Calculated properties

When HfCl4 adsorbed on a full inhibitor layer of thiophene (bound by thiophene → C4H4S*; 2.7 per nm²) on bare W(110) (1.48 nm² cell) is calculated with r2SCAN+rVV10, the shortest Hf–S distance between the molecule and an inhibitor (Hf in the molecule, S in the inhibitor) is 2.88 Å, the z(Hf, precursor) − z(top heavy atom, undisturbed layer) is 1.8 Å and the net charge of the adsorbed molecule by Bader charge analysis is -0.16 e.